Relaxed structures from a DFT study of Si on Ga's site at the P core of the perfect 60° dislocation in GaP (F-43m)

They can include metastable forms and reference structures, such as a clean host or a free molecule. Learned potentials proposed many of the starting structures, and made any amorphous part.

The defect in the dipole's cell (Ga287P288Si, charge +1), relaxed in r2SCAN:
576
Lattice="18.2202 -18.9769 -0.8794 21.7806 18.9769 0.4988 0 0 15.4207" pbc="T T T"
P 23.85 -0.415 -0.224
P 22.121 -3.566 0.003
Ga 17.619 -2.766 -0.013
Ga 24.337 -2.759 0.007
P 20.066 -6.72 0.146
Ga 22.285 -5.935 0.126
P 15.468 -3.602 0.071
P 19.852 -16.206 0.19
Ga 15.503 -15.412 0.246
Ga 22.132 -15.405 0.2
P 22.297 -13.037 0.218
Ga 24.573 -12.291 0.23
Ga 17.863 -12.244 0.246
P 17.904 -9.884 0.246
P 24.624 -9.892 0.21
Ga 20.12 -9.086 0.204
P 26.88 -6.654 0.19
Ga 15.634 -5.951 0.204
P 29.167 -3.295 0.176
P 10.634 -0.638 0.217
P 15.649 -13.053 0.303
Ga 26.876 -9.078 0.253
Ga 29.133 -5.759 0.255
Ga 13.524 -9.116 0.359
P 13.467 -6.786 0.361
Ga 11.174 -2.915 0.372
P 11.327 -9.891 0.481
Ga 31.624 -2.633 0.469
Ga 9.1 -6.124 0.583
P 38.912 -0.416 0.629
P 6.88 -6.782 0.691
P 9.087 -3.828 0.7
P 32.253 -0.31 0.703
Ga 34.565 0.429 0.665
Ga 4.976 -2.749 0.849
P 35.062 2.763 0.804
Ga 33.119 6.773 0.922
P 5.534 -0.432 1.045
Ga 7.87 0.319 1.049
Ga 1.196 0.424 1.002
Ga 30.906 3.814 0.964
P 30.895 6.11 1.021
P 8.494 2.635 1.107
P 28.749 3.005 1.118
Ga 28.666 9.879 1.122
Ga 10.921 3.332 1.242
P 10.883 5.778 1.217
Ga 26.498 6.806 1.196
P 13.134 9.087 1.235
P 26.461 9.131 1.215
P 24.337 5.95 1.307
Ga 13.13 6.664 1.286
P 19.874 9.081 1.331
Ga 15.391 9.879 1.305
Ga 22.09 9.885 1.306
P 22.145 12.248 1.335
P 15.453 12.272 1.31
Ga 24.359 13.064 1.297
P 15.626 2.732 1.417
Ga 17.842 3.547 1.442
Ga 24.464 3.599 1.366
P 17.696 5.917 1.361
Ga 19.914 6.714 1.357
Ga 17.725 13.038 1.351
P 17.923 15.408 1.41
P 24.532 15.423 1.375
Ga 20.21 16.218 1.417
P 13.855 -0.504 1.51
P 22.315 2.751 1.454
Ga 16.012 0.375 1.594
P 20.525 -0.422 1.681
P 27.162 -0.339 1.704
Ga 22.695 0.404 1.664
P 18.756 -3.57 1.936
Ga 20.945 -2.77 1.901
P 25.574 -3.514 1.977
Ga 14.343 -2.809 1.977
Ga 27.829 -2.656 2.032
Ga 29.074 0.87 1.962
Ga 18.784 -15.402 2.127
Ga 21.191 -12.241 2.147
P 21.242 -9.872 2.134
Ga 23.484 -9.095 2.129
P 16.743 -6.737 2.132
P 23.449 -6.712 2.068
Ga 18.934 -5.93 2.066
Ga 25.685 -5.899 2.094
P 16.541 -16.227 2.159
P 18.952 -13.039 2.165
Ga 14.596 -12.235 2.245
P 27.998 -9.916 2.2
Ga 16.807 -9.09 2.179
P 30.268 -6.615 2.213
P 14.612 -9.895 2.273
Ga 12.366 -6.022 2.3
P 12.245 -3.699 2.282
Ga 10.224 -9.152 2.428
Ga 32.558 -5.883 2.352
P 32.718 -3.495 2.403
P 10.196 -6.844 2.484
Ga 35.067 -2.749 2.463
Ga 5.838 -5.973 2.644
P 35.583 -0.414 2.578
Ga 37.872 0.406 2.566
P 5.925 -3.634 2.747
Ga 8.132 -2.971 2.675
Ga 31.367 0.694 2.674
Ga 34.101 3.648 2.751
P 34.174 5.977 2.83
P 2.214 -0.397 2.931
P 31.9 2.967 2.861
P 8.748 -0.704 2.993
Ga 4.501 0.415 2.966
P 5.01 2.752 2.996
Ga 7.359 3.478 3.033
P 7.466 5.871 3.049
Ga 29.803 6.838 2.971
P 29.772 9.147 3.027
Ga 27.65 3.762 3.066
P 27.608 6.073 3.107
Ga 9.75 6.63 3.124
Ga 12.009 9.927 3.143
P 12.174 2.619 3.206
P 14.305 5.891 3.235
Ga 23.229 6.737 3.239
P 16.52 9.082 3.241
P 23.183 9.092 3.226
Ga 25.376 9.909 3.158
P 25.409 12.25 3.207
Ga 12.62 0.252 3.333
P 25.572 2.803 3.299
Ga 14.413 3.503 3.304
P 21.038 5.922 3.289
Ga 16.545 6.7 3.276
Ga 18.76 9.87 3.259
P 18.824 12.241 3.276
Ga 21.064 13.044 3.272
P 21.261 15.408 3.336
Ga 23.507 16.241 3.318
P 19.001 2.75 3.393
Ga 21.189 3.561 3.367
P 17.186 -0.423 3.57
P 23.85 -0.416 3.631
Ga 19.364 0.395 3.569
Ga 25.981 0.478 3.585
Ga 17.615 -2.765 3.841
P 15.463 -3.6 3.924
P 22.121 -3.567 3.858
Ga 24.337 -2.759 3.862
P 19.853 -16.207 4.045
Ga 22.137 -15.407 4.044
P 20.066 -6.72 4.001
P 26.881 -6.65 4.047
Ga 22.285 -5.937 3.981
P 29.168 -3.294 4.032
Ga 15.504 -15.413 4.1
P 22.298 -13.037 4.073
Ga 24.57 -12.277 4.09
Ga 17.865 -12.246 4.1
P 17.905 -9.884 4.101
P 24.623 -9.882 4.069
Ga 20.121 -9.086 4.059
Ga 26.877 -9.073 4.109
Ga 15.631 -5.949 4.058
Ga 29.134 -5.757 4.11
P 10.649 -0.655 4.106
P 15.65 -13.054 4.158
Ga 13.522 -9.112 4.213
P 13.463 -6.782 4.213
Ga 11.18 -2.923 4.236
P 11.325 -9.888 4.335
Ga 31.626 -2.632 4.324
Ga 9.102 -6.13 4.442
P 6.881 -6.785 4.546
P 38.898 -0.417 4.489
Ga 34.57 0.428 4.519
P 9.092 -3.841 4.559
P 32.257 -0.31 4.558
Ga 4.976 -2.749 4.697
P 35.063 2.763 4.659
Ga 30.906 3.814 4.819
Ga 33.118 6.775 4.777
P 5.522 -0.431 4.893
Ga 7.866 0.306 4.9
Ga 1.175 0.426 4.862
P 30.895 6.11 4.876
P 8.489 2.633 4.961
P 28.749 3.005 4.973
Ga 28.665 9.878 4.977
Ga 10.911 3.327 5.092
P 10.881 5.778 5.07
Ga 13.128 6.663 5.14
Ga 26.497 6.805 5.052
P 13.134 9.087 5.09
P 26.46 9.13 5.07
Ga 24.463 3.599 5.221
P 17.695 5.916 5.216
P 24.336 5.949 5.162
Ga 19.913 6.713 5.212
P 19.874 9.08 5.186
Ga 15.39 9.879 5.16
Ga 22.089 9.885 5.161
P 22.144 12.247 5.19
P 15.452 12.272 5.165
Ga 17.723 13.038 5.207
Ga 24.359 13.064 5.151
P 24.531 15.422 5.23
P 15.622 2.731 5.27
P 22.314 2.751 5.309
Ga 17.839 3.546 5.297
P 17.92 15.407 5.267
Ga 20.205 16.217 5.274
P 13.852 -0.505 5.367
P 20.523 -0.422 5.535
Ga 16.007 0.374 5.453
Ga 22.693 0.404 5.519
P 27.162 -0.339 5.559
P 18.754 -3.57 5.79
P 25.574 -3.514 5.833
Ga 14.344 -2.806 5.834
Ga 20.944 -2.771 5.755
Ga 29.075 0.87 5.815
P 23.449 -6.712 5.926
Ga 18.933 -5.93 5.92
Ga 27.829 -2.656 5.887
P 16.54 -16.227 6.015
Ga 18.783 -15.402 5.98
P 18.951 -13.039 6.021
Ga 21.191 -12.242 6
P 21.242 -9.872 5.989
Ga 16.806 -9.089 6.033
Ga 23.484 -9.095 5.989
P 16.742 -6.737 5.986
Ga 25.685 -5.899 5.951
Ga 14.596 -12.234 6.098
P 14.61 -9.893 6.126
P 27.998 -9.916 6.056
P 30.267 -6.615 6.068
P 12.251 -3.705 6.143
Ga 12.368 -6.026 6.16
Ga 32.557 -5.883 6.208
Ga 10.224 -9.153 6.286
P 10.197 -6.846 6.345
P 32.717 -3.495 6.259
Ga 35.066 -2.749 6.321
P 35.582 -0.413 6.438
Ga 37.871 0.406 6.429
Ga 5.839 -5.972 6.496
Ga 8.137 -2.97 6.526
Ga 31.367 0.693 6.527
P 5.929 -3.633 6.596
Ga 34.101 3.648 6.605
P 31.9 2.966 6.716
P 34.174 5.976 6.683
P 2.207 -0.397 6.786
Ga 4.49 0.418 6.807
P 5.006 2.753 6.848
Ga 29.803 6.837 6.827
P 8.753 -0.703 6.858
Ga 7.355 3.48 6.876
Ga 27.65 3.762 6.921
P 7.465 5.872 6.904
P 29.772 9.146 6.883
P 27.608 6.073 6.962
Ga 9.749 6.63 6.975
Ga 12.009 9.927 6.997
Ga 25.377 9.909 7.013
P 12.171 2.615 7.056
P 14.304 5.889 7.089
P 21.038 5.922 7.144
Ga 16.544 6.699 7.131
Ga 23.229 6.737 7.094
P 16.519 9.081 7.096
P 23.184 9.092 7.081
Ga 18.76 9.87 7.114
P 18.824 12.241 7.132
P 25.41 12.251 7.062
Ga 21.064 13.043 7.127
Ga 12.61 0.248 7.191
P 19.001 2.749 7.247
P 25.572 2.804 7.154
Ga 14.41 3.5 7.157
Ga 21.189 3.561 7.222
P 21.26 15.408 7.192
Ga 23.505 16.24 7.17
P 17.187 -0.424 7.426
Ga 19.365 0.395 7.425
Ga 25.981 0.479 7.44
P 23.85 -0.415 7.486
P 22.12 -3.566 7.713
Ga 17.617 -2.765 7.697
Ga 24.336 -2.759 7.717
Ga 22.284 -5.935 7.837
P 15.465 -3.601 7.78
P 19.849 -16.206 7.901
Ga 22.129 -15.406 7.892
P 22.296 -13.038 7.929
P 24.623 -9.892 7.929
Ga 20.12 -9.086 7.914
P 20.065 -6.72 7.856
P 26.88 -6.654 7.903
Ga 15.633 -5.95 7.914
P 29.167 -3.295 7.887
Ga 15.503 -15.412 7.955
P 15.649 -13.053 8.012
Ga 24.572 -12.292 7.951
Ga 17.863 -12.245 7.954
P 17.904 -9.884 7.956
Ga 26.876 -9.079 7.966
Ga 29.133 -5.76 7.966
P 10.644 -0.656 7.994
Ga 13.523 -9.114 8.07
P 13.465 -6.783 8.072
Ga 11.187 -2.923 8.093
P 11.327 -9.893 8.189
Ga 31.624 -2.633 8.18
Ga 9.102 -6.128 8.3
P 38.907 -0.417 8.35
P 6.882 -6.784 8.4
P 9.095 -3.833 8.416
P 32.253 -0.31 8.414
Ga 34.565 0.429 8.375
Ga 4.974 -2.753 8.541
P 35.062 2.764 8.514
Ga 33.119 6.771 8.632
P 5.513 -0.431 8.738
Ga 7.835 0.318 8.735
Ga 1.189 0.425 8.726
Ga 30.906 3.813 8.674
P 30.895 6.109 8.731
P 8.484 2.631 8.81
P 28.749 3.004 8.828
Ga 28.666 9.878 8.832
Ga 10.912 3.328 8.941
P 10.88 5.776 8.924
Ga 26.498 6.806 8.907
P 13.133 9.085 8.945
P 26.461 9.131 8.925
P 24.337 5.95 9.017
Ga 13.128 6.662 8.994
P 19.874 9.08 9.041
Ga 15.39 9.879 9.015
Ga 22.089 9.885 9.016
P 22.145 12.247 9.045
P 15.452 12.271 9.021
Ga 24.359 13.064 9.004
P 15.623 2.729 9.123
Ga 24.463 3.599 9.076
P 17.695 5.916 9.071
Ga 19.913 6.713 9.067
Ga 17.724 13.038 9.062
P 17.921 15.407 9.123
P 24.53 15.422 9.083
Ga 20.208 16.218 9.131
P 13.853 -0.509 9.222
P 22.315 2.752 9.163
Ga 17.84 3.545 9.151
Ga 16.009 0.372 9.309
P 20.525 -0.422 9.39
P 27.162 -0.34 9.413
Ga 22.695 0.405 9.373
P 18.756 -3.57 9.646
Ga 20.945 -2.77 9.611
P 25.574 -3.514 9.688
Ga 14.348 -2.808 9.691
Ga 27.828 -2.657 9.742
Ga 29.073 0.869 9.672
Ga 18.782 -15.4 9.836
P 21.241 -9.872 9.844
Ga 23.483 -9.093 9.842
P 16.743 -6.737 9.841
P 23.448 -6.711 9.78
Ga 18.934 -5.931 9.775
Ga 25.684 -5.899 9.806
P 16.539 -16.226 9.871
P 18.949 -13.037 9.875
Ga 21.188 -12.242 9.856
P 27.996 -9.926 9.913
Ga 16.807 -9.09 9.888
P 30.266 -6.619 9.924
Ga 14.596 -12.235 9.954
P 14.612 -9.895 9.982
Ga 12.369 -6.026 10.017
P 12.252 -3.702 10.003
Ga 10.226 -9.16 10.139
Ga 32.556 -5.885 10.063
P 32.716 -3.496 10.114
P 10.201 -6.853 10.196
Ga 35.065 -2.749 10.176
P 35.58 -0.413 10.292
Ga 37.867 0.407 10.283
Ga 5.841 -5.977 10.351
P 5.929 -3.631 10.443
Ga 8.136 -2.978 10.383
Ga 31.365 0.693 10.384
Ga 34.101 3.647 10.461
P 34.174 5.976 10.539
P 31.899 2.966 10.571
P 8.763 -0.671 10.729
P 2.233 -0.397 10.654
Ga 4.521 0.424 10.664
P 4.992 2.757 10.703
Ga 7.336 3.442 10.725
Ga 29.803 6.836 10.681
P 29.773 9.145 10.738
Ga 27.651 3.761 10.776
P 7.467 5.842 10.771
P 27.608 6.072 10.817
Ga 9.747 6.617 10.831
P 12.179 2.615 10.905
P 14.305 5.889 10.944
Ga 23.23 6.738 10.949
P 23.185 9.093 10.936
Ga 12.007 9.921 10.853
Ga 25.378 9.909 10.868
P 25.411 12.253 10.916
Ga 12.629 0.257 11.048
P 25.572 2.803 11.009
Ga 14.422 3.502 11.013
P 21.039 5.923 10.999
Ga 16.546 6.7 10.986
P 16.52 9.081 10.951
Ga 18.761 9.87 10.969
P 18.826 12.242 10.987
Ga 21.066 13.045 10.983
P 21.266 15.409 11.048
Ga 23.512 16.241 11.027
P 19.003 2.75 11.102
Ga 21.19 3.561 11.077
P 17.192 -0.425 11.28
P 23.85 -0.415 11.341
Ga 19.368 0.396 11.279
Ga 25.981 0.479 11.295
P 15.469 -3.603 11.635
P 22.12 -3.566 11.568
Ga 17.62 -2.766 11.553
Ga 24.337 -2.759 11.572
P 20.066 -6.72 11.711
Ga 22.284 -5.935 11.692
P 29.167 -3.296 11.742
P 19.848 -16.204 11.757
Ga 15.503 -15.412 11.811
Ga 22.128 -15.404 11.757
P 22.294 -13.037 11.784
Ga 24.569 -12.286 11.801
Ga 17.863 -12.244 11.81
P 17.904 -9.884 11.811
P 24.622 -9.889 11.779
Ga 20.12 -9.086 11.769
Ga 26.875 -9.079 11.82
P 26.88 -6.654 11.757
Ga 15.635 -5.951 11.769
Ga 29.133 -5.76 11.821
P 15.649 -13.053 11.868
Ga 13.524 -9.116 11.924
P 13.468 -6.787 11.926
P 10.654 -0.643 11.852
P 11.327 -9.892 12.046
Ga 11.184 -2.927 11.956
Ga 31.624 -2.633 12.035
Ga 9.105 -6.142 12.147
P 38.904 -0.415 12.201
Ga 34.565 0.429 12.231
P 6.881 -6.784 12.256
P 9.097 -3.848 12.261
P 32.252 -0.31 12.269
Ga 5.008 -2.759 12.401
P 35.062 2.763 12.369
Ga 30.906 3.813 12.529
Ga 33.119 6.772 12.488
P 5.625 -0.396 12.603
Si 7.916 0.248 12.604
Ga 1.182 0.428 12.577
P 30.895 6.109 12.586
P 8.46 2.527 12.665
P 28.749 3.005 12.683
Ga 28.666 9.876 12.687
Ga 10.954 3.306 12.808
P 10.872 5.757 12.782
Ga 26.498 6.805 12.762
P 13.13 9.078 12.801
P 26.461 9.13 12.78
Ga 24.464 3.599 12.931
P 17.697 5.917 12.926
P 24.337 5.949 12.873
Ga 13.128 6.652 12.851
Ga 19.915 6.715 12.922
P 19.876 9.082 12.896
Ga 15.388 9.875 12.87
Ga 22.092 9.888 12.871
P 15.451 12.269 12.875
P 22.15 12.252 12.9
Ga 17.723 13.037 12.917
Ga 24.367 13.069 12.86
P 24.548 15.434 12.937
P 15.627 2.731 12.98
P 22.315 2.752 13.019
Ga 17.844 3.547 13.007
P 17.921 15.407 12.977
Ga 20.207 16.217 12.985
P 13.862 -0.507 13.075
P 20.526 -0.422 13.245
Ga 16.018 0.374 13.162
Ga 22.695 0.405 13.229
P 27.162 -0.34 13.269
P 18.757 -3.571 13.502
P 25.574 -3.514 13.543
Ga 14.35 -2.81 13.545
Ga 20.946 -2.77 13.467
Ga 29.073 0.87 13.527
P 23.448 -6.711 13.635
Ga 18.935 -5.931 13.631
Ga 27.829 -2.657 13.597
P 16.539 -16.226 13.726
Ga 18.782 -15.399 13.694
P 18.949 -13.037 13.731
Ga 21.188 -12.242 13.713
P 21.241 -9.872 13.699
Ga 16.807 -9.09 13.744
Ga 23.483 -9.094 13.696
P 16.744 -6.738 13.697
Ga 25.684 -5.899 13.66
Ga 14.596 -12.235 13.81
P 14.612 -9.895 13.838
P 27.996 -9.925 13.765
P 30.266 -6.618 13.778
Ga 12.37 -6.03 13.87
Ga 32.556 -5.885 13.918
P 12.256 -3.707 13.857
Ga 10.225 -9.156 13.996
P 32.716 -3.496 13.969
Ga 35.065 -2.749 14.03
P 10.199 -6.849 14.053
P 35.58 -0.413 14.147
Ga 37.868 0.407 14.137
Ga 5.835 -5.98 14.208
Ga 8.127 -3.003 14.219
Ga 31.365 0.694 14.239
P 5.919 -3.637 14.315
Ga 34.101 3.648 14.316
P 31.899 2.966 14.426
P 34.174 5.976 14.395
P 8.719 -0.708 14.519
P 2.245 -0.396 14.484
Ga 4.537 0.425 14.538
Ga 29.803 6.837 14.537
P 4.998 2.76 14.565
Ga 7.341 3.444 14.603
Ga 27.651 3.761 14.632
P 7.469 5.845 14.604
P 29.772 9.146 14.593
P 27.608 6.073 14.673
Ga 9.749 6.619 14.689
Ga 12.008 9.922 14.708
Ga 25.376 9.907 14.724
P 12.185 2.614 14.78
P 14.306 5.89 14.802
Ga 16.547 6.701 14.841
Ga 23.229 6.737 14.804
P 16.521 9.082 14.806
P 23.183 9.092 14.792
Ga 18.762 9.871 14.824
P 18.827 12.242 14.841
P 25.407 12.25 14.773
Ga 21.068 13.045 14.837
Ga 12.637 0.252 14.901
P 25.572 2.804 14.864
Ga 14.425 3.504 14.871
Ga 21.19 3.561 14.932
P 21.038 5.922 14.854
P 21.269 15.41 14.9
Ga 23.517 16.242 14.881
P 19.003 2.75 14.958
P 17.192 -0.424 15.136
Ga 19.369 0.396 15.135
Ga 25.982 0.479 15.151
